First-principles data

Crystal  Functional  Shortest bond from adsorbate O to surface Sc [Å]  O-H bond length within the adsorbate [Å]
OH(ads) on the mixed Sc–Si termination of ScSi(010) (unit cell edges c < a < b)  rev-vdW-DF2  2.18  0.98